Computed values

omega-Ti by optB88-vdW (remark: doubtful: the average over energy may be far from the value at the Fermi level itself, and can even change the other way) → DOS within ~0.2 eV of E_F 1.071 states/eV per atom
tetragonal Nb2MnIn [No. 123], biaxially strained by -1% in the (001) plane by WC → DOS within ~0.2 eV of E_F 0.767 states/eV per atom, average Fermi velocity 3.380 10⁵ m/s
cubic NiFe [No. 221] by WC → DOS within ~0.2 eV of E_F 1.572 states/eV per atom, average Fermi velocity 2.643 10⁵ m/s, spin polarization near E_F -78.07 %, largest local magnetic moment (spin contribution) 2.727 μ_B [expt.: Fe0.5Ni0.5 (alloy, Fm-3m): ordered moment = 2.54 μB (single crystal, for Fe, 300 K, disordered, neutron scattering)]
Pd4PtNi5 [C2/m], on the lattice of Fe4PtNi5 by GGA-PBEsol → DOS within ~0.2 eV of E_F 1.474 states/eV per atom, spin polarization near E_F -56.93 %, largest local magnetic moment (spin contribution) 0.676 μ_B
monoclinic Ta2Nb2C5 [No. 8], biaxially strained by -2.4% in the (001) plane by TM → DOS within ~0.2 eV of E_F 0.375 states/eV per atom
tetragonal PdSn6 [No. 123] by HSE (remark: doubtful) → DOS within ~0.2 eV of E_F 0.431 states/eV per atom
trigonal Sr2In6Ga [No. 164] by WC (remark: doubtful) → DOS within ~0.2 eV of E_F 0.416 states/eV per atom
monoclinic Ni3In2Te2 [No. 12], biaxially strained by +1.5% in the (100) plane by vdW-DF-C09 → DOS within ~0.2 eV of E_F 0.529 states/eV per atom, E(ε) − E(0) 3.466 meV per atom, average in-plane stress (tensile positive) 1.641 GPa
orthorhombic CrFeH [No. 51] by HSE → DOS within ~0.2 eV of E_F 0.472 states/eV per atom
tetragonal In3Au2P5 [No. 123] by WC+SOC → DOS within ~0.2 eV of E_F 0.454 states/eV per atom
Ca2Cu3AlGa4 [P-4m2] by TM → DOS within ~0.2 eV of E_F 0.417 states/eV per atom
trigonal MgCePt2P2 [No. 164] by r2SCAN+rVV10 → DOS within ~0.2 eV of E_F 1.035 states/eV per atom